{"formula": "Au2SO4", "sg": "Fddd", "xc": "DFT-LDA", "effective mass of electrons [m_0]": 0.83}
{"formula": "Tl2TeCl6", "sg": "Fm-3m", "case": "+1% uniaxial strain along [001]", "xc": "DFT-LDA", "effective mass of electrons [m_0]": 0.43}
{"formula": "K2Na2H4SeS3", "sg": "Cm", "case": "+4.5% shear strain between [100] and [010]", "xc": "DFT (r2SCAN)", "effective mass of electrons [m_0]": 0.37}
{"formula": "CdZnSc4O8", "sg": "F-43m", "case": "+3% shear strain between [110] and [001]", "xc": "DFT (PBEsol)", "effective mass of electrons [m_0]": 0.38}